formula  space group  theory  mean nearest-neighbour (NN) separation for lead [Å]
Sn2Pb2GeSTe4  Imm2  r2SCAN  3.066